crystal & symmetry & system & method & remark & result \\
\hline
4H-SiC & - & Ti–O complex (Ti(Si)–O(C)), most stable configuration of each charge state & DFT-HSE06 & the spin is unsure; not checked against measurements & Ω_rel at q = 0 5.8 Å^3; slope of the defect formation energy versus biaxial strain in the (001) plane (tensile positive) for charge state 0 -101 meV/%; strain derivative of the defect formation energy for uniaxial stress along [100] (tensile strain positive), charge state 0, minimum over defect orientations -66 meV/%; dE_f/dε for uniaxial stress ∥ [100] (ε > 0 in tension, q = 0, max. over orientations) 11 meV/% \\
α-Al₂O₃ & R3̄c, no. 167 & Mg–Mg complex (Mg(Al)–Mg(Al)), most stable configuration of each charge state & HSEsol & not checked against measurements & trace of the relaxation volume tensor for q = -1, EF at the VBM 9.5 Å^3; relaxation volume in charge state -1 with the Fermi level at the conduction band minimum 1.5 Å^3 \\
ZB GaAs & - & Zn–O complex (Zn(Ga)–O(As)), most stable configuration of each charge state & DFT-HSE06 & - & Ω_rel at q = 0 -16.5 Å^3; slope of the defect formation energy versus biaxial strain in the (001) plane (tensile positive) for charge state 0 85 meV/%; strain derivative of the defect formation energy for uniaxial stress along [110] (tensile strain positive), charge state 0, minimum over defect orientations 11 meV/%; dE_f/dε for uniaxial stress ∥ [110] (ε > 0 in tension, q = 0, max. over orientations) 72 meV/% \\
hexagonal GaN & - & H–Mn complex (Hᵢ–Mn(Ga)), most stable configuration of each charge state & DFT-HSE06 & not checked against measurements & Ω_rel at q = 0 9.2 Å^3; slope of the defect formation energy versus biaxial strain in the (001) plane (tensile positive) for charge state 0 -171 meV/%; dE_f/dε (uniaxial stress ∥ [100], tensile ε > 0, q = 0) -58 meV/% \\
cubic Y₂O₃ & - & Ni interstitial, at the lowest point of the migration energy curve & DFT-r2SCAN & not checked against measurements & trace of the relaxation volume tensor for q = +2, EF at the VBM 5.5 Å^3; relaxation volume in charge state +2 with the Fermi level at the conduction band minimum 14.2 Å^3 \\
C & Fd-3m & interstitial As, in the lowest form on its migration path & DFT-HSE06 & a rival form or path lies close; the same calculation in r2SCAN missed its lab check & trace of the relaxation volume tensor for q = -1, EF at the VBM 22.1 Å^3; relaxation volume in charge state -1 with the Fermi level at the conduction band minimum 21.2 Å^3 \\
WN (tungsten nitride) & Pm3̄m, no. 221 & interstitial He (Heᵢ) diffusion, highest-energy transition state of 3D migration, He neighboring 6 N, host N off-site & DFT-r2SCAN & rough, from a coarse k-mesh & relaxation volume 11.6 Å^3 \\
beta-Si₃N₄ & - & Mg–B complex (Mg(Si)–B(Si)), most stable configuration of each charge state & DD-r2SCAN & the pair may not be bound; not checked against measurements & trace of the relaxation volume tensor for q = -3, EF at the VBM 4.0 Å^3; relaxation volume in charge state -3 with the Fermi level at the conduction band minimum -2.8 Å^3; dE_f/dε_∥ ((001) biaxial strain, tension positive, charge state -3, EF = E_VBM) -64 meV/%; lowest slope of formation energy vs. tensile strain among defect orientations, uniaxial stress along [100], charge -3, Fermi level at the valence band maximum -72 meV/%; formation energy change per unit tensile strain under [100] uniaxial stress, highest value over orientations, q = -3, EF at the valence band maximum 21 meV/% \\
wurtzite AlN & P6₃mc, no. 186 & Hf–Ca complex (Hf(Al)–Ca(Al)), most stable configuration of each charge state & DFT-r2SCAN & not checked against measurements & trace of the relaxation volume tensor for q = +1, EF at the VBM 19.5 Å^3; relaxation volume in charge state +1 with the Fermi level at the conduction band minimum 26.2 Å^3; dE_f/dε_∥ ((001) biaxial strain, tension positive, charge state +1, EF = E_VBM) -396 meV/%; lowest slope of formation energy vs. tensile strain among defect orientations, uniaxial stress along [100], charge +1, Fermi level at the valence band maximum -165 meV/%; formation energy change per unit tensile strain under [100] uniaxial stress, highest value over orientations, q = +1, EF at the valence band maximum -129 meV/% \\
HfO2 & Pca21 & Si on Hf's site next to Ti on Hf's site, in its lowest form at each charge & DFT-r2SCAN & the spin is unsure; not checked against measurements & trace of the relaxation volume tensor for q = -2, EF at the VBM 3.5 Å^3; relaxation volume in charge state -2 with the Fermi level at the conduction band minimum 0.0 Å^3; dE_f/dε_∥ ((001) biaxial strain, tension positive, charge state -2, EF = E_VBM) -71 meV/%; slope of defect formation energy vs. tensile strain, uniaxial stress along [100], charge -2, Fermi level at the valence band edge 20 meV/% \\
monoclinic Ga₂O₃ & - & Li–Hf complex (Li(Ga)–Hf(Ga)), most stable configuration of each charge state & DFT-HSE06 & not checked against measurements & Ω_rel at q = 0 10.7 Å^3 \\
hexagonal La₂O₃ & P3̄m1, no. 164 & Ge–Al complex (Ge(La)–Al(La)), most stable configuration of each charge state & DFT-HSE06 & depends on the cell's size; an unsure charge correction; not checked against measurements & trace of the relaxation volume tensor for q = -3, EF at the VBM 12.3 Å^3; relaxation volume in charge state -3 with the Fermi level at the conduction band minimum 9.8 Å^3 \\